* low-density a-InGaZnO4 (ρ = 5.24 g/cm³), Ga atom (bonded to 4 O; 3.24 Å from the defect) at interstitial H (charge -1; as a hydroxyl; nearest metals In at 2.6 Å, Zn at 2.6 Å, Ga at 3.0 Å, Ga at 3.0 Å and Ga at 3.1 Å): r2SCAN (remark: such values missed their lab check; a learned potential made the glass; metals trap two of the electrons, and in HSE06 such forms are almost never as stable as charge +1) quadrupole coupling C_Q of ⁷¹Ga -21.3 MHz, field-gradient asymmetry η 0.83